Fr3K(TeO3)2 (space group P-3m1) | r2SCAN+rVV10 | energy separation between the two highest valence bands 0.00 eV
AgAlSiTe4 (space group I-4) | r2SCAN+rVV10 | energy separation between the two highest valence bands 0.00 eV
Fr3Cu3Sb2 (space group R-3m) | r2SCAN+rVV10 | energy separation between the two highest valence bands 0.06 eV
Sr3CrN4 (space group Pnma) | r2SCAN | energy separation between the two highest valence bands 0.00 eV
NASICON-type RbHf2(PO4)3 | r2SCAN | energy separation between the two highest valence bands 0.00 eV
CsThReN4 (space group P2_1/m) | r2SCAN | energy separation between the two highest valence bands 0.05 eV
Tl6AtBr5 (space group C2/m) | r2SCAN+rVV10 | energy separation between the two highest valence bands 0.39 eV
AuSc2NpO8 (space group C2/m) | r2SCAN | energy separation between the two highest valence bands 0.52 eV